m-HfO2(-111) fluorinated to 18.3 F atoms/nm², one impact of a neutral 35 eV Ar atom, projectile launched perpendicular to the surface, aimed to miss fluorine at height 1.0 Å by 1.14 Å and hafnium at depth 0.5 Å by 1.30 Å, 0 K substrate, negative depths lie above the highest host atom by r2SCAN molecular dynamics (remark: one trajectory, not a mean) -> potential energy gain after 188.7 fs 13.28 eV, potential energy gain after 272 fs 13.21 eV
dimerized Si(100) (2×1) with a single Br chemisorbed on every dimer atom, one impact of a neutral 15 eV Ar atom, incident along the normal, on a line that passes 0.93 Å from Br 2.1 Å above the top and 0.70 Å from Si at the top, slab at 0 K, depths below the host's highest atom, negative above it by r2SCAN molecular dynamics (remark: one trajectory, not a mean) -> potential energy gain after 1.3 fs -0.01 eV, potential energy gain after 8.9 fs 0.04 eV, potential energy gain after 16.6 fs 0.67 eV, potential energy gain after 24.8 fs 4.32 eV, potential energy gain after 33.1 fs 8.44 eV, potential energy gain after 37.8 fs 6.11 eV